Simulation summary

corundum-type Tl2O3 was studied in LDA (remark: doubtful), where its elastic constant C44 equals 31.95 GPa, its Poisson's ratio (Voigt–Reuss–Hill average) equals 0.368, its aggregate compressional wave velocity V_P equals 4.106 km s⁻¹, its v_t (polycrystal) equals 1.875 km s⁻¹ and its θ_D^el equals 260.0 K.
Within PET-OMat-S (machine-learned potential), RuCoPtSi6 (P3m1) is found to have an elastic constant C44 of 49.35 GPa.